DFT results

crystal; system; method; remark; min. Al-Ni bond distance [Å]; length of the longest aluminum–nickel bond [Å]; lower end of the Al–Al bond-length range [Å]; maximum bond distance r_max(Al–Al) [Å]; shortest Al(surface)–O(adsorbate) bond length [Å]; length of the longest aluminum–oxygen bond to the adsorbed species [Å]
clean NiAl(110) slab; "surface Al atom (bonded to 6 Ni and 3 Al, and to 2 O of the adsorbate; 0.1 Å above the adsorbate-free surface's top heavy atom) beside reacted H2O2 (split into 2 × OH (on Al and Ni)), coverage 1.08 per nm²"; r2SCAN+rVV10; other products may be lower; 2.47; 2.67; 2.88; 2.98; 1.92; 1.93